Task: estimate the r2SCAN+U result for NaPuMo2O8 in I-4.
Answer: average partial charge on sodium by Bader partitioning 0.90 e, average partial charge on plutonium by Bader partitioning 2.29 e, average partial charge on molybdenum by Bader partitioning 2.79 e and average partial charge on oxygen by Bader partitioning -1.10 e

Q: What does r2SCAN give for BaCa2Ag9 in R-3m?
A: The average partial charge on barium by Bader partitioning is 1.26 e, the average partial charge on calcium by Bader partitioning is 1.38 e and the average partial charge on silver by Bader partitioning is -0.45 e.